PBEsol gives a substitutional Ag impurity at the Mn site in B2 NiMn [Pm-3m] (1-in-16 replacement) a substitution energy of 0.22 eV.

r2SCAN+D3(BJ) gives I substituting for S (site 6 of 6) in Mo3ReS6Te2 [P1] (1 in 12) a density of states within about 0.4 eV of the Fermi level of 0.238 states/eV per atom.

HSE06 gives MgTiAuAg [F-43m] a density of states within about 0.2 eV of the Fermi level of 0.457 states/eV per atom and a mean Fermi velocity of 4.734 10⁵ m/s.

SevenNet-0 (machine-learned potential) predicts that Sc2VAlO6 [R3] has a bulk modulus of 171 GPa.

r2SCAN gives a substitutional N impurity at the O site (site 3 of 4) in dolerophanite (Cu2SO5) (1-in-20 replacement) a net spin moment of the cell of 9 μB and a largest spin moment on one atom of 0.726 μB.

PBEsol predicts that the (11-20) surface of La2CoMnO6 [R-3] (5.5 Å film) has a work function of 4.78 eV.

PBEsol gives a (10-11)-oriented surface of Ag4In [R-3m] (d_slab = 10.3 Å) (remark: doubtful) a density of states within about 0.2 eV of the Fermi level of 0.282 states/eV per atom.

r2SCAN+D3(BJ)-ATM gives MgSc2N [P63/mmc] a density of states within about 0.2 eV of the Fermi level of 0.931 states/eV per atom.

r2SCAN+rVV10 gives a (111)-oriented surface of Ni2As [Fm-3m] (d_slab = 15.6 Å) a work function of 4.88 eV.

HSE06 gives Ti3AlO [Cmcm] a calculated band gap of 0.00 eV.

r2SCAN predicts that a (10-10)-oriented surface of Pt5Al [P-62m] (d_slab = 4.1 Å) has a density of states within about 0.2 eV of the Fermi level of 1.462 states/eV per atom.

r2SCAN predicts that a (100)-oriented surface of NaAg4Cl5 [I4/mmm] (d_slab = 3.9 Å) has an ionization potential of 6.23 eV.